formula; space group; system; functional; remark; result
SnGeSeTe; R3m; -; DFT (LDA); -; "stiffness matrix element C33 55.45 GPa; stiffness matrix element C44 39.22 GPa; Poisson's ratio from the Hill-averaged bulk and shear moduli 0.227; longitudinal sound speed in the polycrystalline material 3.687 km/s; polycrystalline transverse sound velocity 2.191 km/s; elastic Debye temperature θD 244.0 K"
RbCuScN2; P-4m2; +1% strain applied along the [100] axis; DFT-PBE; -; volume 19.2 Å³/atom
In3GaSe3S; P3m1; +2.4% biaxial strain in the (0001) plane; PBEsol+D3; -; calculated Eg 0.00 eV
HgPbO3; R32; -; AM05; doubtful; density of states within about 0.2 eV of the Fermi energy 0.131 states/eV per atom
TiVSi4; Amm2; -; DFT-r2SCAN; doubtful: it includes the strain energy of another functional's geometry; formation enthalpy -0.39 eV atom⁻¹
Si5C3Ge2; R3m; -; DFT (LDA); -; formation enthalpy 0.11 eV atom⁻¹
WMoO6; P21; -; HSE06@PBE; -; calculated lowest direct bandgap 3.034 eV
Mg2CdZn3O6; P3m1; (11-20) plane strained biaxially by -2.4%; r2SCAN+D4; -; hole eff. mass (directional harmonic avg.) 1.169 m_e
InAlSe3; R32; -; MACE-MPA-0 (machine-learned potential); -; formation enthalpy -0.58 eV atom⁻¹
ZrSn2N4; R3m; -; DFT-PBEsol; -; volume 13.3 Å³/atom
Sr4AsNbO8; C2/m; -; SevenNet-l3i5 (machine-learned potential); without LO-TO splitting; highest Γ-point phonon frequency 639 cm⁻¹
ZrVCN; P4/mmm; -; DFT-PBEsol; doubtful; "crystal density 6.623 g/cm³; mean nearest-neighbour (NN) spacing 2.178 Å; a-axis length 3.080 Å; cell length c 4.445 Å; average distance from the V site to its 6 nearest neighbors 2.193 Å"